Simulation summary

crystal & space group & system & method & remark & result \\
\hline
AlNi$_2$Ta & - & (110) slab, with a thickness of about 13 Å & DFT-PBEsol & - & density of states within about 0.2 eV of the Fermi level 0.644 states/eV per atom \\
GaLi$_3$Cs$_2$O$_4$ & Ibam & - & r2SCAN+rVV10 & - & calculated widest gap near the Fermi level 4.683 eV; calculated gap between filled and empty levels 4.683 eV \\
AsSe$_2$ & - & neutral V$_\text{Se}$ center (next to 1 As) in a sheet, simulation box of 30 atoms & mBEEF & doubtful & electron affinity 4.04 eV \\
BaIrGaO6 & P312 & neutral H interstitial, 27-atom cell, from the pure elements & DFT-HSE06 & doubtful: it includes the strain energy of another functional's geometry & defect formation energy -1.67 eV \\
Al$_2$Se$_2$Te & I4$_1$md & S$_\text{Te}$ center, 1/8 substitution & HSE12 & - & calculated widest gap near the Fermi level 3.590 eV; calculated gap between filled and empty levels 3.590 eV \\
Ni$_6$PtCo$_2$ & C2/m & - & DFT-r2SCAN & - & net moment 0.96 μB per atom \\
SnTiS$_3$Se & - & neutral V$_\text{Se}$ center (next to 2 Sn and 1 Ti) in a sheet, simulation box of 36 atoms & r2SCAN+rVV10 & doubtful & ionization potential 5.75 eV \\
BeK$_4$P$_2$ & R$\bar{3}$m & (11$\bar{2}$0)-oriented surface, thickness t = 13.8 Å & PET-MAD-S 1.6 (machine-learned potential) & - & surface energy 0.37 J/m² \\
Ni$_3$Mn & P6$_3$/mmc & (0001)-oriented surface, thickness t = 8.1 Å & AM05 & - & work function 4.53 eV \\
Pt$_7$ScCa$_2$P$_3$ & I$\bar{4}$m2 & neutral Sc$_\text{Pt}$ center (site 2 of 4), vs. pure elements, 26 atoms/cell & OFR2 & doubtful: it includes the strain energy of another functional's geometry & defect formation energy 0.56 eV \\
CaYCuTe3 & P21/m & (010) surface, 6.3 Å film & DFT-r2SCAN & - & ionization potential 4.26 eV \\
Cu$_3$YO$_4$ & Pm$\bar{3}$n & P$_\text{O}$ center, 1/16 substitution & HISS & - & density of states within about 0.4 eV of the Fermi level 0.275 states/eV per atom \\
Rh$_3$Mn$_2$Si & Cmmm & (010)-oriented surface, thickness t = 6.3 Å & DFT-r2SCAN & - & density of states within about 0.2 eV of the Fermi level 0.551 states/eV per atom; spin polarisation near the Fermi level 18.39 %; largest spin moment on one atom 4.151 μB \\
ScZr4Se8 & R-3m & neutral Zr-on-Se antisite (4-fold site), 26-atom cell, from the pure elements & PET-OMAD-S (machine-learned potential) & - & defect formation energy 3.39 eV \\
Zn$_4$Mg$_4$S$_5$Se$_3$ & P3m1 & neutral V$_\text{Zn}$ center (site 1 of 4), vs. pure elements, 48 atoms/cell & AM05 & doubtful: it includes the strain energy of another functional's geometry & defect formation energy 4.14 eV \\
NpB$_2$C & R$\bar{3}$m & S$_\text{B}$ center, 1/12 substitution & DFT-PBEsol & - & substitution energy 2.04 eV \\
RbAuC2 & P4/mmm & (110) surface, 15.8 Å film & optB88-vdW & doubtful: it includes the strain energy of another functional's geometry & surface energy 0.24 J/m² \\
CoRh & P3m1 & - & DFT-r2SCAN & - & density of states within about 0.4 eV of the Fermi level 1.051 states/eV per atom; spin polarisation near the Fermi level -28.17 %; largest spin moment on one atom 2.163 μB \\
RhMg$_2$ & Cmcm & - & DFT-PBEsol & - & lowest optical phonon at the zone centre (negative if imaginary) 71.27 cm⁻¹ \\
Mg$_4$Ca$_3$ & I4/mmm & (101)-oriented surface, thickness t = 11.1 Å & MEAM (force field) & - & surface energy 0.65 J/m² \\
TaVMo & P4/nmm & (100) surface, 6.2 Å film & r2SCAN+SOC & - & work function 3.85 eV \\
Ga$_4$As$_3$Sb & Cm & - & HSE12s+SOC & - & calculated gap between filled and empty levels 0.168 eV \\
Ir$_3$Ru & I4/mmm & Co$_\text{Ru}$ center, 1/8 substitution & DFT-r2SCAN & doubtful & substitution energy 0.14 eV \\
V$_3$NbO$_{10}$ & P1 & - & DFT-r2SCAN & doubtful & hole mass (harmonic mean over directions) 2.188 m_e \\